Calculated properties

Within r2SCAN + Landauer transport, Ru at the Σ9 symmetric tilt GB in bcc Mo with boundary plane (114) and tilt axis [1-10] (taking the place of molybdenum atoms, 4.75 solute atoms per square nanometre) (remark: this method missed its lab check on pure metals' clean boundaries; may not be converged) is found to have a specific resistance added to the clean boundary's of -0.045 fΩ m², a specific resistance of 0.845 fΩ m², a mean electron reflection probability of 51.0 % and a Landauer conductance per area of 0.6030 ×10¹⁵ S/m².